crystal; space group; system; method; result
monoclinic HfO2; -; (Sn_Hf–Y_Hf) defect complex, q = 0, S = 1/2, approximately C1 symmetry; HSE06; "total spin population on the Hf atoms -0.03 electrons; total spin population on the O atoms 1.02 electrons; total spin population on the Sn atoms -0.01 electrons; total spin population on the Y atoms 0.01 electrons"
ordered Hf0.5Zr0.5O2; Pc; (La_Zr–N_O) defect complex, polar orthorhombic, layer-by-layer Hf/Zr ordering on (001), defect charge +1, total spin 1/2, O site (nearest neighbors: 2 Hf + 2 Zr, avg. 2.19 Å), defect point group ≈ C1; DD-PBE0 on HSE06 geometries; "total spin population on the Hf atoms 0.00 electrons; total spin population on the La atoms 0.00 electrons; total spin population on the N atoms 0.66 electrons; total spin population on the O atoms 0.34 electrons; total spin population on the Zr atoms 0.00 electrons"
hafnon (HfSiO4); -; (Ti_Hf–Y_Hf) defect complex, q = 0, S = 1/2, approximately C1 symmetry; DD-PBE0 on HSE06 geometries; "total spin population on the Hf atoms 0.00 electrons; total spin population on the O atoms 1.03 electrons; total spin population on the Si atoms -0.01 electrons; total spin population on the Ti atoms -0.02 electrons; total spin population on the Y atoms 0.00 electrons"